r2SCAN predicts that Cd2HgS2Te [P3m1, no. 156] has an elastic constant C44 of 12.38 GPa, a Poisson's ratio (Hill average) of 0.372, a longitudinal speed of sound in a polycrystal of 3.441 km/s, a transverse speed of sound in a polycrystal of 1.555 km/s and an elastic Debye temperature of 170.6 K.

SevenNet-0 (machine-learned potential) predicts that ScGaAl2Sb4 [P4/mmm] has an elastic constant C44 of 7.15 GPa and a Poisson's ratio (Hill average) of 0.356.

MACE-MPA-0 (machine-learned potential) predicts that Li2CdSnPb2 [R3m, no. 160] has an elastic constant C44 of 8.01 GPa, a Poisson's ratio (Hill average) of 0.387, a longitudinal speed of sound in a polycrystal of 2.286 km/s, a transverse speed of sound in a polycrystal of 0.983 km/s and an elastic Debye temperature of 113.0 K.

PBE gives Ga2InP2Sb [P3m1, no. 156] an elastic constant C44 of 29.25 GPa, a Poisson's ratio (Hill average) of 0.255, a Vickers hardness (empirical estimate) of 5.003 GPa, a longitudinal speed of sound in a polycrystal of 4.621 km/s, a transverse speed of sound in a polycrystal of 2.649 km/s and an elastic Debye temperature of 297.0 K.